ZnHfN2 (P3m1) by r2SCAN meta-GGA => electron effective mass m* 1.00 mₑ
Cd3Cs4F12Sr (Im-3m) by r2SCAN meta-GGA => electron effective mass m* 0.51 mₑ
Sr3Cr2HfO9 (C2) by r2SCAN+U => electron effective mass m* 20.00 mₑ
cobalt niobate (C2/m) by r2SCAN+U => electron effective mass m* 1.90 mₑ
HgTiTeO6 (P-31c) by r2SCAN meta-GGA => electron effective mass m* 0.41 mₑ
C9H17NO6 (P21) by r2SCAN+rVV10 => electron effective mass m* 5.50 mₑ
Li2MnN2 (P-3m1) by r2SCAN meta-GGA => electron effective mass m* 1.60 mₑ
BaCl6LiSc (P-31c) by r2SCAN+rVV10 => electron effective mass m* 16.00 mₑ
Au4I3Cl (Cmm2) by r2SCAN+rVV10 => electron effective mass m* 0.55 mₑ
(NO2)PF6 (Cmmm) by r2SCAN+rVV10 => electron effective mass m* 7.00 mₑ
AlBa2FO3 (P4/nmm) by r2SCAN meta-GGA => electron effective mass m* 0.60 mₑ
C13H14Br2 (P-1) by r2SCAN+rVV10 => electron effective mass m* 11.00 mₑ
strontium zinc oxysulfide (Pbca) by r2SCAN meta-GGA => electron effective mass m* 0.30 mₑ
CCa10O27P6 (P1) by r2SCAN meta-GGA => electron effective mass m* 0.66 mₑ
C12H26Cl2N2O2 (P-1) by r2SCAN+rVV10 => electron effective mass m* 1.70 mₑ
NpPbRb2S4 (P2/m) by r2SCAN+rVV10 => electron effective mass m* 13.00 mₑ